## Mg4ZnSSeTe3 (space group Cm)
r2SCAN+D4 results
average volume per atom: 28.5 Å³ per atom